Simulation summary

HSE06 predicts that cubic ZrRhSb (zirconium rhodium antimonide) (F-43m, #216) has a net moment of 0.0 μB/atom. r²SCANh gives 1:2 ordered perovskite Ba3MgTa2O9 a net moment of 0.0 μB/atom. r2SCAN gives hexagonal intermetallic Nb2Sn (P6_3/mmc, #194) a net moment of 0.0 μB/atom. r²SCAN+U predicts that CaV4O6 (C2/c) has a net moment of 0.0 μB/atom. r²SCAN+rVV10 gives orthorhombic HfSBr (Pmmn, #59) a net moment of 0.0 μB/atom. r2SCAN predicts that Sc3S4 (I-43d) has a net moment of 0.0 μB/atom. PBEsol gives B2 CoAl a net moment of 0.0 μB/atom. r²SCANh gives monoclinic IrVO5 (iridium vanadium oxide) (C2/c, #15) a net moment of 0.0 μB/atom. r2SCAN gives Bi3FeO7 (P21) a net moment of 0.0 μB/atom. r2SCAN gives hexagonal intermetallic MnCo5 (P-62m, #189) a net moment of 2.1 μB/atom. HSEsol predicts that orthorhombic BaFeF4 (barium iron fluoride) (Cmc2_1, #36) has a net moment of 0.0 μB/atom. r²SCAN+rVV10 predicts that tetragonal intermetallic LaRhBi2 (P4/nmm, #129) (remark: the magnetic order is undecided) has a net moment of 0.1 μB/atom. r2SCAN gives rhombohedral LiVO3 (lithium vanadium oxide) (R3c, #161) a net moment of 0.0 μB/atom. r²SCAN+rVV10 predicts that rhombohedral intermetallic PtAu (R-3m, #166) has a net moment of 0.0 μB/atom. r²SCAN+rVV10 gives orthorhombic BaAu2GeSe4 (I222, #23) a net moment of 0.0 μB/atom. r²SCAN+rVV10 gives orthorhombic CuZn3InS5 (copper zinc indium sulfide) (C222_1, #20) a net moment of 0.0 μB/atom. r2SCAN predicts that Hf5Al2C3 (R-3m) has a net moment of 0.0 μB/atom. HSEsol predicts that MgIn2SnSb4 (I-42m) has a net moment of 0.0 μB/atom. r2SCAN gives cubic NbRhSb (niobium rhodium antimonide) (F-43m, #216) a net moment of 0.3 μB/atom. r²SCAN+rVV10 predicts that monoclinic ordered Sc2Se0.5S2.5 (C2/m, #12) has a net moment of 0.0 μB/atom. r²SCAN+rVV10 predicts that Cu2ZnGeTeS3 (P1) has a net moment of 0.0 μB/atom. r²SCAN+D4 gives rhombohedral Bi3AsTe6 (R3m, #160) a net moment of 0.0 μB/atom. PBEsol gives tetragonal intermetallic Ca2Pd3Bi4 (I4/mmm, #139) a net moment of 0.0 μB/atom. optB86b-vdW gives rhombohedral Pb4As3 (lead arsenide) (R-3m, #166) a net moment of 0.0 μB/atom.